Computed values

Crystal; Space group; Case; Theory; Result
BaRh2Sb; R-3m; -; PBEsol; B0 69 GPa
Na₂GeHfSe₄; P2/m; substitutional aluminum impurity at the germanium site, 1 in 4; r2SCAN; "calculated maximum bandgap in the neighbourhood of the Fermi energy 0.948 eV; calculated ε(lowest unoccupied) − ε(highest occupied) 0.000 eV"
Zr₄GeP₂; P2₁/m; neutral hydrogen at an interstitial site, 28-atom cell; r2SCAN+rVV10; DOS within ~0.4 eV of EF 0.421 states/eV per atom
MgBi₂ (001) surface; C2/m; 8.6 Å film; PBEsol; E_surf 0.3 J m-2